| formula | space group | system | theory | theoretical band gap [eV] |
|---|---|---|---|---|
| LaNbS4 | P2/c | - | PBEsol | 0.86 |
| CaRu3B2 | P6/mmm | on the lattice of CaCo3B2 | HSE06 | 0.00 |
| HgI2Br | P1 | - | HSEsol | 2.80 |
| Fe6ZnGe | P4/mmm | +1.6% biaxial strain in the (001) plane, other dimensions held | PBEsol | 0.00 |